DFT results

Ba3Au2Al2 (space group Immm) by r²SCAN => density of electronic states at ε_F 0.64 per eV per atom
rock-salt europium telluride (space group Fm-3m) by r2SCAN+rVV10 => saturation magnetization 1.18 T, spin polarisation at the Fermi level 99 %
Ca2NiGa2 (space group C2/m) by r²SCAN => reflectivity at 450 nm 50 %, reflectivity at 550 nm 60 %, reflectivity at 633 nm 62 %, reflectivity at 650 nm 61 %
Nb2Mo2C3 (space group C2/m) by r²SCAN => shortest Mo–C bond length 2.10 angstrom, shortest Nb–C bond length 2.17 angstrom
ZnTiV(PO4)3 (space group Cc) by r2SCAN+U => hole effective density of states (Nv) at 300 K 2.4e+20 cm^-3, splitting between the top valence band and the next same-spin band 0.02 eV, depth of the opposite-spin valence-band top below the VBM 1.89 eV
LiYbBO3 (space group P21/c) by r²SCAN => avg. Bader charge (Li) 0.89 e, avg. Bader charge (Yb) 1.66 e, avg. Bader charge (B) 2.38 e, avg. Bader charge (O) -1.64 e
Sr2Au4In5 (space group Immm) by r²SCAN => ρλ product along the least favorable axis 18.0 ×10⁻¹⁶ Ω m²
CsRb2PuCl5 (space group Immm) by r2SCAN+U => per-atom electron population of the occupied Pu(5f) states 6.0, VBM-referenced center of mass of the occupied Pu 5f partial DOS -0.58 eV, per-atom electron population of the occupied Cl(3p) states 5.6, VBM-referenced center of mass of the occupied Cl 3p partial DOS -5.85 eV